DFT results

Within r2SCAN+rVV10, the polar Pca2₁ phase of Hf$_{0.5}$Zr$_{0.5}$O$_{2}$ with 6.25 cat.% Ce ((001) film at -1% biaxial strain, one quasi-random Hf15Zr15Ce2O64 cell, single domain, axis 1 the long one and 3 along the polarization as counted from fluorite) (remark: not checked against measurements) is found to have an elastic stiffness coefficient c44 (Voigt notation) of 92 GPa, an elastic stiffness coefficient c55 (Voigt notation) of 95 GPa and an elastic stiffness coefficient c66 (Voigt notation) of 136 GPa.

Ru(CO)$_{5}$ adsorption on Ru/Si-terminated CsCl-type RuSi(110) was studied in RPBE//rev-vdW-DF2 (remark: the same calculation in rev-vdW-DF2 missed its lab check), where its adsorption energy E$_{ads}$ (negative = bound) equals -0.44 eV and its ΔE$_{form}$ (ref. Ru(s), CH$_{4}$(g), H$_{2}$O(g), H$_{2}$(g)) equals 9.97 eV.

Within HSE06//r2SCAN+rVV10, the reaction F(g) → F(surface) on initially bare Si0.5Ge0.5(100), with buckled dimers (p(2×2)), after adsorbing 13.1 F per nm² (1.23 nm² cell) (remark: r2SCAN+rVV10 missed its lab check on metals; a rebuilt layer, which a real surface needn't reach; one random arrangement of the alloy) is found to have a mean reaction energy between zero coverage and this coverage of -5.04 eV.

the aqueous cleavage of the Zn-O bond of Zn(OH)(H2O)2-OGa(OH)2(H2O) (a cluster model of an oxide of In, Ga, Zn or Sn, such as IGZO or ITO) by H2O2 (keeping its O-O bond) (3 further explicit waters, etchant at 1 mol/L, a path on which the metal first binds the new group) was studied in r2SCAN-D4/SMD//B3LYP-D4 (remark: this method missed its lab check; the metal has fewer neighbors than in many solids, so may react far more easily than its film; the metal may hold too few waters; ωB97M-V's barriers on metals are below measured ones; forms with a further bridge, which can be much lower, were left out), where its activation free energy at 25 °C (largest rise from the reactants or any earlier minimum) equals 16.1 kJ mol⁻¹ and its log10(k$_{Eyring}$/s⁻¹) per bond at 25 °C with 1 mol/L etchant equals 10.0.

Within harmonic transition-state theory on rev-vdW-DF2, the reaction Ir(CH2CHCHCH2)(Cp)* → Ir(CH2CHCCH2)(Cp)* + H* on Ir(111) (remark: this method missed its lab check on barriers) is found to have a log10 k$_{f}$(200 °C) in s⁻¹ of 12.0, a log10 k$_{f}$(300 °C) in s⁻¹ of 12.3, a log10 k$_{f}$(400 °C) in s⁻¹ of 12.5, a log10(k$_{rev}$/s⁻¹) at 300 °C, per site at unit coverages of -16.4 and a reactive sticking coefficient at 300 °C (log10) of 0.0.

Within DFT (r2SCAN), Cu diffusion by exchange with a vacancy in Ti$_{2}$N (No. 136) (on Ti's site, paired with a vacancy of Ti) is found to have a magnetic moment of Cu in the lowest-energy state of 0.0 μ_B, a relaxation volume in the lowest-energy state of -4.8 Å3 and a d$_{min}$(Cu-N) in the lowest-energy configuration of 2.03 angstrom.

An O atom (bonded to 3 Ga; 2.56 Å from the defect) at an O vacancy (charge 0; the missing O was bonded to 1 In and 2 Ga; nearest metals Ga at 1.5 Å, Ga at 1.6 Å, In at 2.3 Å, Zn at 3.1 Å and Ga at 3.4 Å) in In-Ga-Zn oxide (amorphous, 1:1:2 metal atomic ratio) was studied in HSE06 on r2SCAN geometries (remark: such values missed their lab check; a learned potential made the glass), where its C_Q(¹⁷O) equals 6.19 MHz.

Al(CH$_{3}$)$_{2}$Cl(ads) → Al(CH$_{3}$)$_{2}$(ads) + Cl(ads) on Al-terminated Al$_{3}$Ti(110) was studied in optB88-vdW//rev-vdW-DF2 (remark: this method puts whole depositions too far uphill; an adsorbate has partly split), where its reaction energy for separately adsorbed reactants and products equals -0.05 eV.

the gas-phase reaction BiPh3 + H2O → BiPh2(OH) + C6H6 was studied in transition-state theory on PBE0-D3(BJ) (remark: not checked against measurements; the barrier from the reactants' complex may be much higher), where its log10 k$_{eff}$ (s⁻¹) per molecule at 100 Pa co-reactant pressure and 200 °C equals -11.8, its log10 k$_{eff}$ (s⁻¹) per molecule at 100 Pa co-reactant pressure and 300 °C equals -9.3 and its log10 k$_{eff}$ (s⁻¹) per molecule at 100 Pa co-reactant pressure and 400 °C equals -7.5.

Within DFT (r2SCAN), a substitutional Sb atom adjacent to a substitutional As atom (SbSi–AsSi) in c-Si (charge 0) (remark: such values missed their lab check; one k-point can split like atoms by about 0.3 eV; the frozen core may make Si's shifts 10 to 20% too large) is found to have an initial-state contribution to the Si 2p XPS binding-energy shift from the pristine crystal, averaged over 3 atoms 2.6 Å from the defect centre of 0.31 eV, an initial-state contribution to the Si 2p XPS binding-energy shift from the pristine crystal, averaged over 3 atoms 3.7 Å from the defect centre of 0.11 eV, an initial-state contribution to the Si 2p XPS binding-energy shift from the pristine crystal, averaged over 2 atoms 3.9 Å from the defect centre of 0.10 eV, an initial-state contribution to the Si 2p XPS binding-energy shift from the pristine crystal, averaged over 3 atoms 4.2 Å from the defect centre of -0.06 eV, an initial-state contribution to the Si 2p XPS binding-energy shift from the pristine crystal, averaged over 3 atoms 4.8 Å from the defect centre of -0.01 eV and an initial-state contribution to the Si 2p XPS binding-energy shift from the pristine crystal, averaged over 3 atoms 6.2 Å from the defect centre of -0.15 eV.

ReLu$_{2}$C$_{2}$ (No. 62) (r2SCAN structure, axes b < a < c) was studied in r2SCAN + Boltzmann transport with a constant mean free path (remark: this method missed its lab check), where its weak-field ordinary Hall coefficient at 295 K with the magnetic field along the a axis equals -1.95 ×10⁻¹⁰ m³/C, its ordinary Hall coefficient for B ∥ b and ω$_{cτ}$ ≪ 1 at 295 K (R$_{H}$ < 0 for electrons) equals 13.3 ×10⁻¹⁰ m³/C, its ordinary part of the weak-field Hall coefficient at 295 K for H//c (R$_{H}$ < 0 if electron-like) equals -0.364 ×10⁻¹⁰ m³/C and its ordinary ⟨R$_{H}$⟩ (295 K, B → 0, orientation average) equals 3.66 ×10⁻¹⁰ m³/C.

Within DFT (r2SCAN), interstitial O in amorphous In-Ga oxide (In:Ga = 3:1) (at a site where it rests at charge 0 as a peroxide ion, with O bonded to Ga at 1.95 Å, In at 2.22 Å, and O bonded to Ga at 1.93 Å, In at 2.33 Å) (remark: a learned potential made the glass; not checked against measurements, and a related check on crystals missed; a single hole may be bound too weakly; one site in one model) is found to have a (0/-) level's depth below the conduction band minimum of 0.31 eV, a (-/2-) level's depth below the conduction band minimum of 0.54 eV, a (0/-) level relative to the valence band maximum of 0.97 eV and a (-/2-) level relative to the valence band maximum of 0.74 eV.

Within HISS, interstitial Rh in 4H-SiC (P63mc) (net spin 1 μB at charge +2 and 2 μB at charge +1) (remark: the spin is unsure; this method missed its lab check) is found to have a (2+/+) level relative to the valence band maximum of 1.32 eV and a (2+/+) level's depth below the conduction band minimum of 2.36 eV.

Within DFT (r2SCAN), the F interstitial (F$_{\mathrm{i}}$) in Ag (No. 225) (most stable site, F next to 6 Ag) is found to have a Bader charge on F of -0.76 e and a Bader atomic volume of fluorine of 9.3 Å3.

Within DD-PBE0, the N_O defect in a-In-Ga-Zn-O with a cation ratio of In:Ga:Zn = 1:2:1 (at an O site originally bonded to Ga at 1.88 Å, Ga at 1.93 Å, Ga at 1.98 Å, Fermi level at the conduction band minimum, against ½N2 and ½O2) (remark: a learned potential made the glass; not checked against measurements, and a related check on crystals missed; one site in one model) is found to have a defect formation energy E^f[X^q] for q = +1 of 5.85 eV.

Within HISS, Cl on O's site in amorphous In-Ga-Zn oxide (In:Ga:Zn = 3:2:1) (at an O site originally bonded to Ga at 1.84 Å, In at 2.08 Å, In at 2.11 Å) (remark: a learned potential made the glass; not checked against measurements; one site in one model; the ion has left its site, so it's more like an interstitial near a neutral vacancy) is found to have a (+/-) level's depth below the conduction band minimum of -0.94 eV.